{"compound": "Nb4GaSi", "space_group": "I422", "system": "on the lattice of Zr4GaSi", "method": "PBEsol", "density of states within about 0.2 eV of the Fermi level [states/eV per atom]": 0.791}
{"compound": "Ba2SrRuO6", "space_group": "I4/m", "system": "-1.5% biaxial strain in the (001) plane, other dimensions held", "method": "vdW-DF2", "remark": "not the ground state", "density of states within about 0.2 eV of the Fermi level [states/eV per atom]": 0.494, "spin polarisation near the Fermi level [%]": 94.13, "largest spin moment on one atom [μB]": 1.195}
{"compound": "tetragonal Mn-Co-Zn compound Mn2CoZn", "space_group": "P4mm", "method": "PBEsol", "remark": "doubtful", "density of states within about 0.2 eV of the Fermi level [states/eV per atom]": 0.935, "mean Fermi velocity [10⁵ m/s]": 1.466, "spin polarisation near the Fermi level [%]": 62.94, "shear modulus (Hill average) [GPa]": 63.66, "Young's modulus (Hill average) [GPa]": 162.5, "elastic constant C11 [GPa]": 135.3}
{"compound": "tetragonal Ta-Au-Zn compound Ta2AuZn", "space_group": "P4/mmm", "method": "WC", "density of states within about 0.2 eV of the Fermi level [states/eV per atom]": 0.575, "mean Fermi velocity [10⁵ m/s]": 5.338}
{"compound": "orthorhombic Pb2S2Se2Ti", "space_group": "Fmm2", "system": "constrained to the Cd2TiSe2S2 lattice", "method": "PBEsol", "density of states within about 0.2 eV of the Fermi level [states/eV per atom]": 0.209}
{"compound": "tetragonal Ti-Ir-Rh-In compound TiIrRhIn", "space_group": "I-4m2", "method": "optB88-vdW", "density of states within about 0.2 eV of the Fermi level [states/eV per atom]": 0.324, "mean Fermi velocity [10⁵ m/s]": 5.870}
{"compound": "trigonal C2Mo3N2Ru", "space_group": "P-3m1", "method": "PBEsol", "density of states within about 0.2 eV of the Fermi level [states/eV per atom]": 0.395, "shear modulus (Hill average) [GPa]": 242.0, "Young's modulus (Hill average) [GPa]": 598.1, "elastic constant C11 [GPa]": 643.1, "elastic constant C12 [GPa]": 212.1, "elastic constant C13 [GPa]": 214.8}
{"compound": "orthorhombic Ti-Ta-Pt-Al compound TiTaPtAl3", "space_group": "Amm2", "method": "WC", "density of states within about 0.2 eV of the Fermi level [states/eV per atom]": 0.465}
{"compound": "trigonal Nb-Ti-Mo compound NbTiMo4", "space_group": "P3m1", "method": "HSE06", "remark": "doubtful: the average over energy may be far from the value at the Fermi level itself, and can even change the other way", "density of states within about 0.2 eV of the Fermi level [states/eV per atom]": 0.667}
{"compound": "orthorhombic nickel zinc silicide (NiZnSi)", "space_group": "Imma", "system": "constrained to the NiZnGa lattice", "method": "r2SCAN", "density of states within about 0.2 eV of the Fermi level [states/eV per atom]": 0.520, "largest spin moment on one atom [μB]": 0.000}
{"compound": "rhombohedral La-Co-Cu compound LaCoCu2", "space_group": "R3m", "method": "PBEsol", "density of states within about 0.2 eV of the Fermi level [states/eV per atom]": 0.882, "mean Fermi velocity [10⁵ m/s]": 2.918, "shear modulus (Hill average) [GPa]": 30.31, "Young's modulus (Hill average) [GPa]": 81.36, "elastic constant C11 [GPa]": 164.9, "elastic constant C12 [GPa]": 52.51}
{"compound": "Ta2Pt", "space_group": "I4/mcm", "method": "PBEsol", "density of states within about 0.2 eV of the Fermi level [states/eV per atom]": 0.718, "shear modulus (Hill average) [GPa]": 111.6, "Young's modulus (Hill average) [GPa]": 291.9, "elastic constant C11 [GPa]": 389.0, "elastic constant C12 [GPa]": 218.7, "elastic constant C13 [GPa]": 137.6}